At the GGA-PBE level, monoclinic NbWV2O8 (P2/m, #10) (-1% uniaxial strain along [100]) shows a lattice parameter a of 4.700 angstrom, a cell length b of 2.942 angstrom, a c-axis length of 9.549 angstrom, a crystal density of 6.374 g/cm^3, an avg. NN distance rNN of 1.970 angstrom and a shortest V–neighbor distance in the first coordination shell of 1.959 angstrom. According to GGA-PBEsol, tetragonal Sr2NbTiO6 (P4/mmm, #123) (+1.5% biaxial strain in the (001) plane) has a lattice parameter a of 4.019 angstrom, a c-axis length of 7.861 angstrom, a crystal density of 5.389 g/cm^3, an avg. NN distance rNN of 2.131 angstrom, a shortest O–neighbor distance in the first coordination shell of 1.949 angstrom and a maximum distance from O to its first-shell neighbors of 2.009 angstrom. According to GGA-PBEsol, monoclinic Ag3CuNi2Sn2 (Pm, #6) has a lattice parameter a of 4.641 angstrom, a cell length b of 4.457 angstrom, a c-axis length of 5.960 angstrom, a crystal density of 9.994 g/cm^3, an avg. NN distance rNN of 2.671 angstrom and a lattice parameter β (conventional cell) of 90.41 °. At the GGA-PBEsol level, hexagonal K6MnO4 (P63mc, #186) (spins ferromagnetic) shows a lattice parameter a of 8.453 angstrom, a c-axis length of 6.514 angstrom, a crystal density of 2.913 g/cm^3 and an avg. NN distance rNN of 2.367 angstrom. At the GGA-PBE level, hexagonal MgFe6P4 (P-6m2, #187) shows a lattice parameter a of 6.575 angstrom and a c-axis length of 3.353 angstrom. At the GGA-PBE level, tetragonal Ba2PbHf3O9 (P4/mmm, #123) (+1.5% biaxial strain in the (110) plane) shows a lattice parameter a of 4.197 angstrom, a c-axis length of 12.74 angstrom, a crystal density of 8.598 g/cm^3, an avg. NN distance rNN of 2.268 angstrom, a shortest Pb–neighbor distance in the first coordination shell of 2.930 angstrom and a maximum distance from Pb to its first-shell neighbors of 3.004 angstrom. At the GGA-PBEsol level, trigonal CdZnS2 (P3m1, #156) (-2% biaxial strain in the (11-20) plane) shows a lattice parameter a of 3.901 angstrom, a c-axis length of 6.401 angstrom, a crystal density of 4.666 g/cm^3, an avg. NN distance rNN of 2.354 angstrom, a shortest Cd–neighbor distance in the first coordination shell of 2.470 angstrom and a maximum distance from Cd to its first-shell neighbors of 2.491 angstrom. At the DFT-LDA level, tetragonal Pb2ZrTiO6 (P4/mmm, #123) shows a lattice parameter a of 4.024 angstrom, a c-axis length of 7.964 angstrom, a crystal density of 8.364 g/cm^3 and an avg. NN distance rNN of 2.124 angstrom. According to r²SCAN, monoclinic HfTiN2 (C2/m, #12) (+0.8% biaxial strain in the (001) plane) has a lattice parameter a of 10.37 angstrom, a cell length b of 3.131 angstrom, a c-axis length of 5.385 angstrom, a crystal density of 9.814 g/cm^3, an avg. NN distance rNN of 2.152 angstrom and a shortest Ti–neighbor distance in the first coordination shell of 2.133 angstrom. At the PBE+D3(BJ) level, orthorhombic NbW2MoS8 (Pmm2, #25) (-1% biaxial strain in the (010) plane) shows a lattice parameter a of 3.159 angstrom, a cell length b of 11.99 angstrom, a c-axis length of 5.478 angstrom, a crystal density of 6.505 g/cm^3, an avg. NN distance rNN of 2.405 angstrom and a shortest S–neighbor distance in the first coordination shell of 2.400 angstrom. According to PBE+U, monoclinic Mn7SbO12 (Cm, #8) has a lattice parameter a of 10.75 angstrom, a cell length b of 7.541 angstrom, a c-axis length of 7.596 angstrom and a lattice parameter β (conventional cell) of 134.5 °. At the rev-vdW-DF2 level, hexagonal MoReSe4 (P-6m2, #187) (at 1.5 GPa) shows a lattice parameter a of 3.272 angstrom, a c-axis length of 12.67 angstrom, a crystal density of 8.453 g/cm^3, an avg. NN distance rNN of 2.533 angstrom, a shortest Se–neighbor distance in the first coordination shell of 2.533 angstrom and a maximum distance from Se to its first-shell neighbors of 2.533 angstrom.